Q: What does HSE06 hybrid DFT give for ordered Rb$_{0.5}$Na$_{0.5}$LiTe (#99) (remark: doubtful)?
A: The reciprocal of the direction-averaged inverse hole effective mass is 0.747 m_0.

Task: estimate the DFT (PBEsol) result for Mg$_{5}$ZnO$_{6}$ (#155) (biaxial ε$_{∥}$ = -0.5%, (0001) plane).
Answer: lowest zone-center optical phonon frequency (negative if imaginary) 167.2 cm⁻¹, lattice thermal conductivity (κ$_{xx}$ + κ$_{yy}$ + κ$_{zz}$)/3 at 300 K 24.50 W/mK, lattice thermal conductivity κ$_{⊥}$ (normal to c) at 300 K 18.30 W/mK, κ$_{L}$ along the c axis at 300 K 36.89 W/mK and orientation-averaged phonon thermal conductivity at 300 K for isotopically pure material 25.29 W/mK